Simulation summary

Task: estimate the PBE result for PdCrO2 delafossite (remark: not the ground state).
Answer: atomic volume 11.6 Å³/atom

Q: What does PBE give for MnNbO4 (I-4m2)?
A: The atomic volume is 12.4 Å³/atom.